Simulation summary

* arsenic pentoxide (space group P4_12_12), W-for-As substitution, on the 4a site, fractional coordinates 0.1, 0.1, 0: r2SCAN with HSE06 band edges (remark: further charges may be stable) number of unpaired electrons per defect of charge +1 0.00, number of unpaired electrons per defect of charge 0 1
* Zn3BeTe4 (space group P-43m), F-for-Te substitution: r2SCAN+rVV10 with HSE06 band edges number of unpaired electrons per defect of charge +1 0.00, number of unpaired electrons per defect of charge -1 0.00, number of unpaired electrons per defect of charge -2 1, number of unpaired electrons per defect of charge -3 0.00